Calculated properties

formula	symmetry	method	E_f [eV per atom]
Tl2PuSnTe4	P2/m	r²SCAN+rVV10	-0.65
Rb3MnSc3S8	R-3m	r²SCAN+rVV10	-1.75
ThCr2B6	Immm	r²SCAN	-0.56
Ag2ICl6	C2/c	r²SCAN+rVV10	-0.47